According to DFT-PBE, a N_O center (site 3 of 5) in WHfO₅ (space group Pm) ((100) biaxial strain ε∥ = +2% (ordered-cell indexing), 10% N) has a lattice constant a of 3.916 Å, a lattice constant b of 3.902 Å, a lattice constant c of 6.794 Å, a mean distance from the doped site to its 2 nearest neighbours of 1.921 Å and a change in volume per atom of 0.411 %.